DFT results

We ran detailed balance with unit sticking on rev-vdW-DF2 on the SiH₂Br₂ adsorbate on the Si termination of hexagonal MoSi₂(101̄1) (remark: this method missed its lab check on binding energies) and found that its log10 k_des(200 °C) in s⁻¹ is 11.7, its log10 k_des(300 °C) in s⁻¹ is 12.4 and its log10 k_des(400 °C) in s⁻¹ is 12.9.
We ran detailed balance with unit sticking on optB88-vdW//rev-vdW-DF2 on SiI₃N(C(CH₃)(NCH₃))(CH₃) adsorbed on the Ni termination of δ-Ni₂Si(100) (unit cell with b < a < c) (remark: the same calculation in rev-vdW-DF2 missed its lab check on binding energies; a lower, chelated state may have been missed; some starts fell apart, so it may be short-lived) and found that its log10 k_des(200 °C) in s⁻¹ is -1.6, its log10 k_des(300 °C) in s⁻¹ is 2.2 and its log10 k_des(400 °C) in s⁻¹ is 4.8.
When Si2Cl6 adsorbed on Si-terminated HfSi(210) (axes b < c < a) is calculated with detailed balance with unit sticking on rev-vdW-DF2 (remark: this method missed its lab check on binding energies; a pose with a barely broken bond is lower; some starts fell apart, so it may be short-lived), the log10 k_des(200 °C) in s⁻¹ is 1.2, the log10 k_des(300 °C) in s⁻¹ is 3.9 and the log10 k_des(400 °C) in s⁻¹ is 5.8.
We ran detailed balance with unit sticking on rev-vdW-DF2 on Zn adatom on Ni(111) (remark: this method missed its lab check on binding energies) and found that its log10 k_des(200 °C) in s⁻¹ is -1.9, its log10 k_des(300 °C) in s⁻¹ is 0.8 and its log10 k_des(400 °C) in s⁻¹ is 2.7.
We ran detailed balance with unit sticking on rev-vdW-DF2 on BF₃ on the (321) surface of molybdenum (remark: this method missed its lab check on binding energies) and found that its log10 k_des(200 °C) in s⁻¹ is 8.2, its log10 k_des(300 °C) in s⁻¹ is 9.6 and its log10 k_des(400 °C) in s⁻¹ is 10.4.
We ran detailed balance with unit sticking on RPBE//rev-vdW-DF2 on N₂H₄ adsorbed on (101̄1)-oriented ε-TaN terminated by nitrogen atoms (remark: the same calculation in rev-vdW-DF2 missed its lab check on binding energies) and found that its log10 k_des(200 °C) in s⁻¹ is 5.8, its log10 k_des(300 °C) in s⁻¹ is 7.8 and its log10 k_des(400 °C) in s⁻¹ is 9.2.
When CH₃ adsorbate on the silicon-terminated (112) face of tetragonal-phase WSi₂ is calculated with detailed balance with unit sticking on r2SCAN+rVV10//rev-vdW-DF2 (remark: the same calculation in rev-vdW-DF2 missed its lab check on binding energies), the log10 k_des(200 °C) in s⁻¹ is -13.0, the log10 k_des(300 °C) in s⁻¹ is -8.0 and the log10 k_des(400 °C) in s⁻¹ is -4.4.
We ran detailed balance with unit sticking on rev-vdW-DF2 on SiI₂ adsorbed on the TiSi₂ (131) facet terminated by silicon and titanium (C54 structure, a axis shortest, c axis longest) (remark: this method missed its lab check on binding energies; some starts fell apart, so it may be short-lived) and found that its log10 k_des(200 °C) in s⁻¹ is -14.7, its log10 k_des(300 °C) in s⁻¹ is -9.2 and its log10 k_des(400 °C) in s⁻¹ is -5.3.
When I adsorbed atomically on IrSi(011) with Si termination (axes b < a < c) is calculated with detailed balance with unit sticking on rev-vdW-DF2 (remark: this method missed its lab check on binding energies), the log10 k_des(200 °C) in s⁻¹ is -12.8, the log10 k_des(300 °C) in s⁻¹ is -8.2 and the log10 k_des(400 °C) in s⁻¹ is -4.9.
We ran detailed balance with unit sticking on rev-vdW-DF2 on Al(C2H5)I2 adsorbed on Al/Sc-terminated Al3Sc(111) (remark: this method missed its lab check on binding energies; some starts fell apart, so it may be short-lived) and found that its log10 k_des(200 °C) in s⁻¹ is -6.6, its log10 k_des(300 °C) in s⁻¹ is -2.4 and its log10 k_des(400 °C) in s⁻¹ is 0.5.
We ran detailed balance with unit sticking on optB88-vdW//rev-vdW-DF2 on CoCl2 adsorbed on Si-terminated CoSi2(111) (remark: the same calculation in rev-vdW-DF2 missed its lab check on binding energies) and found that its log10 k_des(200 °C) in s⁻¹ is -17.6, its log10 k_des(300 °C) in s⁻¹ is -11.5 and its log10 k_des(400 °C) in s⁻¹ is -7.3.
When Al(N(CH3)2)2I adsorbed on Al-terminated θ-CuAl2(001) is calculated with detailed balance with unit sticking on rev-vdW-DF2 (remark: this method missed its lab check on binding energies), the log10 k_des(200 °C) in s⁻¹ is -9.1, the log10 k_des(300 °C) in s⁻¹ is -4.0 and the log10 k_des(400 °C) in s⁻¹ is -0.5.
We ran detailed balance with unit sticking on r2SCAN+rVV10//rev-vdW-DF2 on CH₄ on the (0001) surface of ruthenium (remark: the same calculation in rev-vdW-DF2 missed its lab check on binding energies) and found that its log10 k_des(200 °C) in s⁻¹ is 10.8, its log10 k_des(300 °C) in s⁻¹ is 10.9 and its log10 k_des(400 °C) in s⁻¹ is 11.0.
We ran detailed balance with unit sticking on rev-vdW-DF2 on SiCl4 adsorbed on Ni/Si-terminated NiSi(111) (remark: this method missed its lab check on binding energies) and found that its log10 k_des(200 °C) in s⁻¹ is 12.0, its log10 k_des(300 °C) in s⁻¹ is 12.5 and its log10 k_des(400 °C) in s⁻¹ is 12.9.
When surface-bound SiCl₃I on silicon-terminated Mo₃Si(110) is calculated with detailed balance with unit sticking on r2SCAN+rVV10//rev-vdW-DF2 (remark: the same calculation in rev-vdW-DF2 missed its lab check on binding energies; an adsorbed state has a lower form, perhaps behind a barrier), the log10 k_des(200 °C) in s⁻¹ is 9.4, the log10 k_des(300 °C) in s⁻¹ is 10.6 and the log10 k_des(400 °C) in s⁻¹ is 11.4.
We ran detailed balance with unit sticking on RPBE//rev-vdW-DF2 on CH₃CHO on the (110) surface of tungsten (remark: the same calculation in rev-vdW-DF2 missed its lab check on binding energies) and found that its log10 k_des(200 °C) in s⁻¹ is 5.2, its log10 k_des(300 °C) in s⁻¹ is 7.4 and its log10 k_des(400 °C) in s⁻¹ is 8.9.